Calculated properties

| Formula | Space group | System | Theory | Remark | Result |
|---|---|---|---|---|---|
| Re on Mo's site beside O on Se's site in free-standing monolayer 2H-MoSe2 | - | - | HSE06 hybrid DFT | such sites, shapes and spins missed their lab check | Re–O bond length to the nearest neighbor (q = 0) 2.03 Å; Bader charge of the Re atom in charge state 0 0.93 e; O–Re bond length to the nearest neighbor (q = 0) 2.03 Å; Bader charge of the O atom in charge state 0 -1.08 e; total spin magnetization for charge state -1 0.0 Bohr magnetons; Re–O bond length to the nearest neighbor (q = -1) 2.04 Å |
| MgAl2O4 spinel | Fd-3m | Re on Al's site | r2SCAN meta-GGA | - | nearest-neighbor Re-O distance (charge state -1) 2.15 Å; magnitude of the Re displacement from its lattice site for defect charge -1 0.02 Å; nearest-neighbor Re-O distance (charge state -2) 2.21 Å; magnitude of the Re displacement from its lattice site for defect charge -2 0.22 Å |
| HZO | No. 4 | Re-on-Zr substitution (Re_Zr), ordered phase of the alloy | r2SCAN meta-GGA | - | nearest-neighbor Re-O distance (charge state -1) 2.04 Å; magnitude of the Re displacement from its lattice site for defect charge -1 0.43 Å; nearest-neighbor Re-O distance (charge state -2) 2.08 Å; magnitude of the Re displacement from its lattice site for defect charge -2 0.57 Å; nearest-neighbor Re-O distance (charge state -3) 2.08 Å; magnitude of the Re displacement from its lattice site for defect charge -3 0.71 Å |
| dysprosia | No. 206 | Re-on-Dy substitution (Re_Dy), at the 8a Wyckoff position with 6 O nearest neighbours, average distance 2.28 Å | HSE06 hybrid DFT | - | nearest-neighbor Re-O distance (charge state +1) 2.06 Å; magnitude of the Re displacement from its lattice site for defect charge +1 0.00 Å; nearest-neighbor Re-O distance (charge state 0) 2.15 Å; magnitude of the Re displacement from its lattice site for defect charge 0 0.00 Å |
| trigonal yttrium oxyfluoride | - | Re-on-Y substitution (Re_Y) | DD-RSH-CAM | - | nearest-neighbor Re-O distance (charge state +1) 1.98 Å; magnitude of the Re displacement from its lattice site for defect charge +1 0.27 Å; nearest-neighbor Re-O distance (charge state 0) 1.94 Å; magnitude of the Re displacement from its lattice site for defect charge 0 0.74 Å; nearest-neighbor Re-O distance (charge state -1) 1.95 Å; magnitude of the Re displacement from its lattice site for defect charge -1 1.01 Å |
| polar orthorhombic hafnia | No. 29 | Re-on-Hf substitution (Re_Hf) | HSE06 hybrid DFT | - | nearest-neighbor Re-O distance (charge state -5) 2.04 Å; magnitude of the Re displacement from its lattice site for defect charge -5 0.96 Å |